Simulation summary

Formula, Symmetry, System, Method, Average DOS within approximately ±0.2 eV of the Fermi level [states/eV per atom]
Ga2AgPd8, C2/m, "(1 1 0) surface plane, 7.6 Å thick film", r²SCAN+SOC, 0.474